DFT results

r2SCAN+rVV10 run on densified amorphous SiO2, one N2 molecule, at one cell's bottleneck, in a ring of 7 Si and 7 O atoms, centred 1.93 Å from the nearest atom of the undisturbed glass, closest contact N to O 2.45 Å, at the transition state (remark: the glass is a bond-switching model) finished: Bader charge of the molecule = -0.03 e, bond length in the molecule = 1.112 Å, largest displacement of an atom of the glass = 0.73 Å, strain energy of the glass = 1.07 eV